{"formula": "Na2SO4-V", "case": "spin-unpolarized", "xc": "r²SCAN+U", "calculated Eg^dir [eV]": 5.97}
{"formula": "orthorhombic VPrO3", "xc": "HSE", "remark": "4f levels left out", "calculated Eg^dir [eV]": 2.75}
{"formula": "Lu2TiO5", "sg": "Ama2", "xc": "HSE", "calculated Eg^dir [eV]": 4.95, "calculated electronic band gap Eg with SOC included [eV]": 4.88}
{"formula": "NbCuO3F", "sg": "P-1, #2", "xc": "HSE", "calculated Eg^dir [eV]": 3.70, "calculated electronic band gap Eg with SOC included [eV]": 3.66}